compound	symmetry	case	method	result
HgSnZn2Te4	C2/m	-	DFT-PBEsol	density of electronic states g(E) within roughly 0.2 eV on either side of the Fermi level 0.251 states/eV per atom; Hill shear modulus 26.22 GPa; Hill Young's modulus EH 68.21 GPa; Poisson's ratio (Voigt–Reuss–Hill average) 0.301; vL (polycrystal) 3.437 km s⁻¹; vt (polycrystal) 1.835 km s⁻¹
In4Bi	P-3m1	-0.8% uniaxial strain along [1-100]	DFT-r2SCAN	a-axis lattice constant 3.450 Å; unit cell dimension c 13.39 Å; theoretical density 7.979 g/cm^3; average nearest-neighbor distance 3.311 Å; shortest In nearest-neighbour distance 3.280 Å; maximum first-shell In–neighbour separation r_max 3.488 Å